HSE06 hybrid DFT predicts that FeAlSe3 [Cmc2_1] has a magnetization M of 0.2 Bohr magnetons per atom. r2SCAN meta-GGA gives CsCoBr3 [P6_3/mmc] a magnetization M of 0.6 Bohr magnetons per atom. HSE06 hybrid DFT gives Y2Mo2O7 [Fd-3m] (+0.8% uniaxial strain along [001]) a magnetization M of 0.4 Bohr magnetons per atom. DFT-LDA predicts that LaMnGe [P4/nmm] (+1% uniaxial strain along [001]) has a magnetization M of 0.5 Bohr magnetons per atom. r2SCAN meta-GGA gives MnBO3 [R-3c] (on the lattice of YbBO3) a magnetization M of 0.8 Bohr magnetons per atom. DFT (PBEsol) gives CoIr2Zn [P4mm] a magnetization M of 0.3 Bohr magnetons per atom. HSE12s gives Co3Fe3Cu2 [Cmmm] (remark: doubtful: the cell isn't fully relaxed) a magnetization M of 2.0 Bohr magnetons per atom. DFT (PBEsol) predicts that Co2P2O7 [C2/m] (spins up-up-down) has a magnetization M of 0.2 Bohr magnetons per atom. r2SCAN meta-GGA predicts that Co2Pd3Fe [Pmm2] has a magnetization M of 1.3 Bohr magnetons per atom. DFT (PBEsol) gives Cs2NaTiCl6 [Fm-3m] a magnetization M of 0.1 Bohr magnetons per atom. DFT (PBEsol) predicts that Fe5Zn [P4/mmm] (remark: doubtful) has a magnetization M of 1.8 Bohr magnetons per atom. PBEsol+SOC gives MnBiO4 [I4_1/amd] (spins up-up-down-down) a magnetization M of 0.0 Bohr magnetons per atom.